Y4Pd3Cu [Pmm2], neutral Pd-on-Cu antisite, 32-atom cell by HSE12s → near-Fermi-level density of states (DOS, window half-width ≈ 0.4 eV) 0.570 states/eV per atom
Ti3Ta2NbRu6 [I4/mmm], neutral V_{Ru} (next to 2 Nb, 2 Ta and 4 Ti), 24-atom simulation cell, with respect to the elemental phases by rev-vdW-DF2 (remark: doubtful: it includes the strain energy of another functional's geometry) → ΔEf 1.63 eV
HfCo2NiSi5 [P3m1], neutral V_{Si} (site 4 of 5), 36-atom supercell by r²SCAN → average nearest-neighbor outward relaxation at the defect site -0.038 angstrom, maximum atomic displacement in the host lattice 0.164 angstrom
BaYMn4P4 [P4/mmm], neutral Mn vacancy, 40-atom cell by HSEsol → near-Fermi-level density of states (DOS, window half-width ≈ 0.4 eV) 0.353 states/eV per atom, DOS spin polarization near EF -8.22 %, net μ_spin per cell 53.42 Bohr magnetons, largest single-site spin moment (m_max) 3.667 Bohr magnetons
Ba3ZnInGe2 [C2/c] by SOGGA (remark: doubtful: it includes the strain energy of another functional's geometry) → formation energy per atom -0.47 eV atom⁻¹
SrCuCrS3 [P21/m] by PBEsol+DMFT → maximum dynamically screened moment of a d shell in the paramagnetic state 3.108 Bohr magnetons, maximum instantaneous local moment of a d shell 3.309 Bohr magnetons
CoRe2O8 [P-3m1], sheet, 1L nanosheet by PBEsol+DMFT → computed VBM–CBM gap 2.03 eV
CdCN2 (cadmium cyanamide) [I-42d], (110) facet, 13.8 Å slab by PBEsol → electron affinity (EA) 3.85 eV
ErOs2Si2(100) surface [I4/mmm], 4.1 Å slab by r²SCAN (remark: doubtful: the cell isn't fully relaxed) → work function φ 4.52 eV
TiNbCo6 [Fm-3m], Hf_{Ti}, substitution level 1/4 by r2SCAN-L (remark: doubtful: it includes the strain energy of another functional's geometry) → energy of substitution 0.14 eV
NbW2Mo [F-43m], (110) surface, 11.2 Å film by TASK → computed VBM–CBM gap 0.00 eV
SrZnO2 (strontium zinc oxide) [P3121], P_{O}, substitution level 1/18 by vdW-DF2 → net μ_spin per cell 1 Bohr magnetons, largest single-site spin moment (m_max) 0.308 Bohr magnetons